Calculated properties

Within DFT (r2SCAN), tetragonal Pd2Al3 intermetallic (I4/mmm) is found to have a stiffness matrix element C11 of 169 GPa, a stiffness matrix element C12 of 149 GPa, a stiffness matrix element C13 of 127 GPa, a stiffness matrix element C33 of 213 GPa, a stiffness matrix element C44 of 86.0 GPa and a stiffness matrix element C66 of 89.0 GPa.
Within r2SCAN+U+rVV10, CsCr(NH3)6(ClO4)2Cl2 (R-3) is found to have a stiffness matrix element C11 of 27.5 GPa, a stiffness matrix element C12 of 18.3 GPa, a stiffness matrix element C13 of 16.4 GPa, a stiffness matrix element C33 of 47.4 GPa, a stiffness matrix element C44 of 11.7 GPa and a stiffness matrix element C14 of 1.4 GPa.
Within DFT (r2SCAN), monoclinic copper tin oxide Cu3SnO4 (Cm) is found to have a stiffness matrix element C46 of -10.0 GPa.
Within DFT (r2SCAN), monoclinic Pb2(SO4)F2 (C2/c) is found to have a stiffness matrix element C11 of 95.0 GPa, a stiffness matrix element C12 of 64.5 GPa, a stiffness matrix element C13 of 58.7 GPa, a stiffness matrix element C22 of 102 GPa, a stiffness matrix element C23 of 52.2 GPa and a stiffness matrix element C33 of 105 GPa.